Simulation summary

gaseous AsN, name: arsenic mononitride
functional: binary-encounter-Bethe (BEB) theory on G0W0 levels//ωB97X-D3(BJ)
remark: not checked against measurements
electron-impact ionization rate constant (Maxwellian EEDF, Te = 2 eV): 1.4e-16 m³/s
electron-impact ionization rate constant (Maxwellian EEDF, Te = 3 eV): 1.2e-15 m³/s
electron-impact ionization rate constant (Maxwellian EEDF, Te = 5 eV): 8.2e-15 m³/s
electron-impact ionization rate constant (Maxwellian EEDF, Te = 10 eV): 4.1e-14 m³/s

amorphous GeS2 network, reaction S-S + H2O → S-OH + H-S of one molecule with one S-S bond, one 2.05 Å bond taken as representative, with the attacked S bonded to 1 S and 1 Ge and the leaving S bonded to 1 S and 1 Ge at an angle of 101° to the bond
functional: r2SCAN+rVV10
remark: barely checked against measurements; a learned potential made the glass; probably about 0.2 eV too low, to judge by coupled cluster on molecules; the highest of 2 saddles
TS energy (relative to the isolated molecule and bare glass): 2.47 eV
activation barrier ΔE‡ referenced to the molecule's most stable precursor state at the bond: 2.85 eV

Aurivillius-phase SrBi2Ta2O9 (Cmc21), Cd on Ta's site
functional: DFT (r2SCAN)
QTAIM charge of the Cd atom with the defect in the +1 charge state: 1.35 e
QTAIM charge of the Cd atom with the defect in the 0 charge state: 1.39 e
QTAIM charge of the Cd atom with the defect in the -3 charge state: 1.35 e

cubic aluminum (Fm-3m, No. 225), S on Al's site at the coherent twin boundary on (111)
functional: r2SCAN (VASP)
remark: not checked against measurements; a lower structure may be missing
E_seg at the site nearest the fault plane, negative for binding: -0.236 eV

beta-Ga2O3 (C2/m), Co on Ga's site, on the Ga site with 6 O neighbours at a mean 2.00 Å, net spin 0 μB at charge 0 and 1 μB at charge -1, in a metastable form at charge -1
functional: DD-r2SCAN
remark: the spin is unsure; a lower electronic state was found; the host also self-traps holes; such values missed their lab check
emission linewidth at 0 K for hole capture by the -1 charge state: 0.66 eV

In-Ga-Zn oxide (amorphous, 1:2:1 metal atomic ratio), Zn atom (bonded to 4 O; 3.81 Å from the defect) at interstitial H (charge -1; as H on metal; nearest metals Zn at 1.7 Å, Ga at 1.9 Å, Zn at 2.4 Å, Ga at 2.5 Å and In at 3.4 Å)
functional: DFT (r2SCAN)
remark: such values missed their lab check; a learned potential made the glass; usually not the lowest form at this charge
C_Q (e²qQ/h) of ⁶⁷Zn: 34.4 MHz
ηQ: 0.32

bare GaN (10-10) substrate, F atom (bonded to C; one of 6 alike) of intact adsorbed hexafluoroacetylacetone (enol), at a coverage of 1.01/nm²
functional: HSE06 ΔSCF on r2SCAN+rVV10 geometries
remark: not checked against measurements; at best metastable, as a reacted form is lower
core-level F 1s binding-energy shift relative to F bonded to C in gaseous Hhfac, a mean over 6 such atoms: -1.73 eV

a shorted capacitor of wurtzite Al0.86Sc0.14N (0001) between W-ended WN(0001) electrodes, 8 cation planes thick, ordered alloy with zigzag chains of the rarer cation, NiAs-type WN strained to fit the film, abrupt single-domain model
functional: r2SCAN+rVV10
remark: not checked against measurements
through-thickness electric field in the film (positive along P, negative against it): 4.3 MV/cm

In-Ga-Zn oxide (amorphous, 1:3:6 metal atomic ratio), Ga atom (bonded to 4 O; 3.08 Å from the defect) at interstitial H (charge -1; as a hydroxyl; nearest metals Zn at 2.4 Å, Zn at 2.4 Å, Ga at 2.6 Å, In at 2.7 Å and Ga at 3.0 Å)
functional: HSE06 on r2SCAN geometries
remark: such values missed their lab check; a learned potential made the glass; metals trap two of the electrons, and in HSE06 such forms are almost never as stable as charge +1; includes a lasting rearrangement of the glass; the sign means little, as η is near 1
⁷¹Ga QCC (C_Q): 17.0 MHz

(0001)-oriented ruthenium with 4.0 × 10¹⁴ oxygen atoms/cm² added to its bare surface, recoil ejection of Ru from the surface, single MD trajectory, 9.804 eV outward normal recoil of Ru (9 Ru-Ru, 1 Ru-O surface bonds, depth 1.13 Å below the top atom), cell area 0.76 nm², 0 K
functional: r2SCAN molecular dynamics
displacement of Ru along the outward surface normal after 13.74 fs: 0.58 Å
displacement of Ru along the outward surface normal after 25.51 fs: 1.02 Å
displacement of Ru along the outward surface normal after 40.89 fs: 1.55 Å
displacement of Ru along the outward surface normal after 58.16 fs: 2.08 Å
displacement of Ru along the outward surface normal after 76.16 fs: 2.55 Å
displacement of Ru along the outward surface normal after 97.16 fs: 3.01 Å

hydroxylated h-La2O3(0001) with 10.0 OH nm⁻², C atom (in C2H5Zn; bonded to 3 H and C) of the adsorbed product of the step O-H* + ZnEt2 → O-ZnEt* + C2H6, at a coverage of 0.83/nm²
functional: r2SCAN on r2SCAN+rVV10 geometries
remark: one of several forms of this termination; the surface is metastable, as it has a lower form; the product may have lower forms; a little less sure, as it converged slowly
final-state partial charge on C from Bader analysis, including the charge of the core hole: -1.05 e
gain in QTAIM electron population of the adsorbate due to the core hole (exaggerates the charge transfer): 0.11

α-quartz SiO2(10-10) with 7.6 vicinal silanols per nm², surface O atom (bonded to Si; accepting an H bond from N, accepting an H bond from O; 0.4 Å below the adsorbate-free surface's top heavy atom) beside reacted SiMe3(NMe2) (turned into C5H16NSi (with H from the slab, with no bond to the surface)), coverage 0.76 per nm²
functional: r2SCAN on r2SCAN+rVV10 geometries
remark: other products may be lower
O Bader charge (ground state): -1.51 e
final-state partial charge on O from Bader analysis, including the charge of the core hole: -0.85 e

In-Ga-Zn oxide (amorphous, 2:1:3 metal atomic ratio), O atom (bonded to 2 Ga and 1 Zn; 3.01 Å from the defect) at an O vacancy (charge +2; the missing O was bonded to 2 In and 2 Zn; nearest metals In at 2.3 Å, In at 2.6 Å, Zn at 2.7 Å, Zn at 3.0 Å and Zn at 3.1 Å)
functional: HSE06 on r2SCAN geometries
remark: such values missed their lab check; a learned potential made the glass
¹⁷O quadrupolar coupling constant C_Q: 5.08 MHz

ordered Hf0.5Zr0.5O2 (Pc, No. 7), silicon replacing hafnium next to aluminum replacing hafnium, polar orthorhombic phase, Hf and Zr in alternate (001) planes, charge 0, spin 1/2, about C1 symmetry, nucleus: Al with 6 O at 1.83 to 2.08 Å, part of the defect, 1.83 Å from the atom with the most spin
functional: PBEsol on HSE06 geometries
remark: a lower, rearranged state exists; the isotropic part lacks core polarization
a_iso(²⁷Al): -24.4 MHz
²⁷Al anisotropic hyperfine constant b (A∥ = a + 2b): 1.28 MHz

transgranular (lattice) diffusion of Mo in fcc Ir
functional: DFT (r2SCAN)
remark: this method missed its lab check
activation energy of diffusion, Ea, with any defect formation energy included: 4.63 eV

antiparallel bilayer of GaSe-type AlS on GaS sliding from AbbA BaaB to AbbA CbbC stacking, sites labeled bottom to top, uppercase for anions and lowercase for cations, strained to the same lattice parameter
functional: r2SCAN+rVV10
remark: not checked against measurements
sliding energy barrier per cell from AbbA BaaB stacking: 13.70 meV per unit cell
sliding barrier per area (out of AbbA BaaB stacking): 1.243 meV/Å²
barrier to slide out of AbbA CbbC stacking: 9.95 meV per unit cell